Task: estimate the rev-vdW-DF2 result for Co(CO)$_{4}$(ads) on (Co,Si)-terminated CoSi(100) with N(CH$_{3}$)$_{2}$(ads) already present at 2.6 nm⁻² (surface cell area 1.17 nm²) (remark: an adsorbed state may be short-lived; it may split as it lands).
Answer: shortest bond from adsorbate Co to surface Si 2.45 Å, shortest bond from adsorbate Co to surface Co 2.60 Å, shortest bond from adsorbate C to surface Co 1.82 Å, longest Co-C bond length within the adsorbate 2.06 Å and longest C-O bond length within the adsorbate 1.19 Å